Computed values

BaAg2P2 (I4/mmm, no. 139) was studied in PBEsol, where its D(E) averaged from about 0.2 eV below to about 0.2 eV above EF equals 0.329 states/eV per atom.
Within HSEsol, TaNbTiN3 (Amm2, no. 38) (constrained to the TaNbVN3 lattice) is found to have a D(E) averaged from about 0.2 eV below to about 0.2 eV above EF of 0.351 states/eV per atom.
ZrAg2In (F-43m, no. 216) was studied in HSE06, where its D(E) averaged from about 0.2 eV below to about 0.2 eV above EF equals 0.420 states/eV per atom and its Fermi-surface average of vF equals 5.512 10⁵ m/s.
Within r2SCAN, BaPdNiSi (R3m, no. 160) (constrained to the BaPdNiGa lattice) is found to have a D(E) averaged from about 0.2 eV below to about 0.2 eV above EF of 0.639 states/eV per atom, a Fermi-surface average of vF of 4.806 10⁵ m/s, a directionally averaged bare plasma frequency of 5.184 eV, a bare in-plane plasma frequency ωp,ab of 6.281 eV, a ρ0λ averaged over transport directions of 12.18 10⁻¹⁶ Ω m² and a basal-plane resistivity scaling figure of merit (ρ0λ) of 8.336 10⁻¹⁶ Ω m².
AuBi (Cmcm) was studied in HSE06, where its D(E) averaged from about 0.2 eV below to about 0.2 eV above EF equals 0.369 states/eV per atom and its Fermi-surface average of vF equals 9.468 10⁵ m/s.
TaCuAl2 (P4/mmm, no. 123) was studied in PBEsol, where its D(E) averaged from about 0.2 eV below to about 0.2 eV above EF equals 0.260 states/eV per atom, its Fermi-surface average of vF equals 6.387 10⁵ m/s, its arithmetic mean of the Voigt and Reuss shear moduli equals 93.30 GPa, its polycrystalline Young's modulus (Hill) equals 232.7 GPa, its C11 equals 257.0 GPa and its C12 equals 106.8 GPa.
Within r2SCAN, hexagonal Pd2Ge (P-62m, no. 189) ((0001) biaxial strain, ε∥ = -3%, ε⊥ = 0) is found to have a D(E) averaged from about 0.2 eV below to about 0.2 eV above EF of 0.194 states/eV per atom, a strain energy of 35.47 meV atom⁻¹ and an average of the two in-plane principal stresses (tension taken as positive) of -13.56 GPa.
Within rev-vdW-DF2, Pt2Cu (C2/c, no. 15) is found to have a D(E) averaged from about 0.2 eV below to about 0.2 eV above EF of 1.149 states/eV per atom.
CdLaY (Cmcm, no. 63) was studied in r2SCAN, where its D(E) averaged from about 0.2 eV below to about 0.2 eV above EF equals 0.856 states/eV per atom.
beta-ZrSi was studied in AM05, where its D(E) averaged from about 0.2 eV below to about 0.2 eV above EF equals 0.275 states/eV per atom.
Within SCAN+rVV10, Sr2IrPtN2 (Pmmm, no. 47) is found to have a D(E) averaged from about 0.2 eV below to about 0.2 eV above EF of 0.266 states/eV per atom.
Within optB86b-vdW, YNbN2 (P63/mmc) is found to have a D(E) averaged from about 0.2 eV below to about 0.2 eV above EF of 0.016 states/eV per atom.
Nb5Ir (Cmmm, no. 65) was studied in r2SCAN, where its D(E) averaged from about 0.2 eV below to about 0.2 eV above EF equals 0.544 states/eV per atom.
CoTe2 (Pnnm, no. 58) was studied in LDA, where its D(E) averaged from about 0.2 eV below to about 0.2 eV above EF equals 0.871 states/eV per atom.
beta-MoB2 (R-3m, no. 166) was studied in r2SCAN, where its D(E) averaged from about 0.2 eV below to about 0.2 eV above EF equals 0.299 states/eV per atom.
Hf2Ti2CN3 (P-3m1) (on the lattice of Hf2Zr2CN3) was studied in r2SCAN+rVV10, where its D(E) averaged from about 0.2 eV below to about 0.2 eV above EF equals 0.331 states/eV per atom.
Cu6InSn (P-6m2, no. 187) (constrained to the Ni6InSn lattice) was studied in GAM, where its D(E) averaged from about 0.2 eV below to about 0.2 eV above EF equals 0.282 states/eV per atom.
Within HSE06, Ta (Im-3m, no. 229) is found to have a D(E) averaged from about 0.2 eV below to about 0.2 eV above EF of 1.065 states/eV per atom and a Fermi-surface average of vF of 7.097 10⁵ m/s.
FeCoB2 (Imm2, no. 44) was studied in r2SCAN, where its D(E) averaged from about 0.2 eV below to about 0.2 eV above EF equals 0.439 states/eV per atom, its Fermi-surface average of vF equals 2.871 10⁵ m/s, its arithmetic mean of the Voigt and Reuss shear moduli equals 120.9 GPa, its polycrystalline Young's modulus (Hill) equals 315.8 GPa, its Voigt-Reuss-Hill Poisson ratio ν_VRH equals 0.306 and its isotropic aggregate VP equals 7.988 km s⁻¹.
Within MS0, SnTiSe2Te2 (P2/m, no. 10) is found to have a D(E) averaged from about 0.2 eV below to about 0.2 eV above EF of 0.305 states/eV per atom.
Within r2SCAN+D3(BJ), Sc2O (P63mc, no. 186) (constrained to the Sc2N lattice) is found to have a D(E) averaged from about 0.2 eV below to about 0.2 eV above EF of 0.883 states/eV per atom.
Within HSE06, W3N2 (R-3c, no. 167) is found to have a D(E) averaged from about 0.2 eV below to about 0.2 eV above EF of 0.344 states/eV per atom.
Within HSE06, AlNb2B6 (P6/mmm, no. 191) is found to have a D(E) averaged from about 0.2 eV below to about 0.2 eV above EF of 0.208 states/eV per atom.
Ti2Co3Al (R-3m, no. 166) was studied in PBEsol, where its D(E) averaged from about 0.2 eV below to about 0.2 eV above EF equals 0.919 states/eV per atom, its arithmetic mean of the Voigt and Reuss shear moduli equals 103.0 GPa, its polycrystalline Young's modulus (Hill) equals 263.1 GPa, its C11 equals 365.9 GPa, its C12 equals 109.4 GPa and its C13 equals 120.1 GPa.
FeB-type HfSi (+0.5% equibiaxial strain in (100)) was studied in TASK, where its D(E) averaged from about 0.2 eV below to about 0.2 eV above EF equals 0.184 states/eV per atom.
TiMoS2Te2 (P3m1) was studied in LDA, where its D(E) averaged from about 0.2 eV below to about 0.2 eV above EF equals 0.403 states/eV per atom.
CoPt2Fe2 (I4mm, no. 107) was studied in HSE06, where its D(E) averaged from about 0.2 eV below to about 0.2 eV above EF equals 0.276 states/eV per atom, its DOS spin polarization near EF equals -34.76 % and its largest local spin magnetic moment μ_spin equals 3.522 μB.
Sc4Nb3Se (Cmmm, no. 65) was studied in r2SCAN+SOC, where its D(E) averaged from about 0.2 eV below to about 0.2 eV above EF equals 0.943 states/eV per atom.
ZrZn2Ge (I4/mmm, no. 139) was studied in r2SCAN, where its D(E) averaged from about 0.2 eV below to about 0.2 eV above EF equals 0.432 states/eV per atom, its Fermi-surface average of vF equals 5.431 10⁵ m/s, its directionally averaged bare plasma frequency equals 5.072 eV, its bare in-plane plasma frequency ωp,ab equals 5.102 eV, its intraband plasma frequency ωp (E ∥ c) equals 5.012 eV and its ρ0λ averaged over transport directions equals 13.62 10⁻¹⁶ Ω m².
Within PBEsol, Sc2HfInC (P4/mmm) is found to have a D(E) averaged from about 0.2 eV below to about 0.2 eV above EF of 0.406 states/eV per atom, an arithmetic mean of the Voigt and Reuss shear moduli of 95.32 GPa, a polycrystalline Young's modulus (Hill) of 226.7 GPa, a C11 of 251.4 GPa, a C12 of 45.55 GPa and a C13 of 49.34 GPa.
Within LAK, TaMoVCrC2 (P4mm, no. 99) is found to have a D(E) averaged from about 0.2 eV below to about 0.2 eV above EF of 0.531 states/eV per atom.
Within HSE06, Ti2NbMoAl4 (Pmmm) is found to have a D(E) averaged from about 0.2 eV below to about 0.2 eV above EF of 0.316 states/eV per atom.